Simulation summary

Task: estimate the PBEsol ΔSCF on r2SCAN+rVV10 geometries result for a C atom (bonded to 2 O, and to O and Hf of the surface) of intact adsorbed CO2 on clean monoclinic HfO2(001) surface (coverage 0.95 × 10¹⁴ cm⁻²) (remark: its lab check passed, but had no case like this; the surface is metastable, as it has a lower form; less sure, as electrons probably drifted into a level that the hole pulls down).
Answer: C 1s binding energy (referenced to the vacuum level of the adsorbate-free surface, calibrated to one measured line) 295.59 eV